We ran CCSD(T)//ωB97X-D3(BJ) on the gas-phase dissociative electron attachment e⁻ + SeH(NEt2) → Se(NEt2) + H⁻ (remark: not checked against measurements) and found that its thermochemical reaction threshold ΔE(0 K) is 2.01 eV. We ran ωB97M-V//ωB97X-D3(BJ) on the gas-phase dissociative ionization e⁻ + Pt(CO)2(NMe3) → Pt(CO)2⁺ + NMe3 + 2 e⁻ (remark: not checked against measurements; far from the other functionals) and found that its thermochemical reaction threshold ΔE(0 K) is 9.32 eV.